CrCoP2 in Pmc21
functional: GGA-PBEsol
magnetic moment: 0.21 μB per atom

chromium sulfide chloride in Pmmn, freestanding sheet, 2 layers
functional: HSE12
magnetic moment: 1.00 μB per atom

NiTaO4 in I41md, (110) surface, 7.0 Å film
functional: SOGGA
magnetic moment: 0.17 μB per atom

MnAlSi in P4/nmm, (001) surface, 22.8 Å film
functional: HSE
magnetic moment: 0.99 μB per atom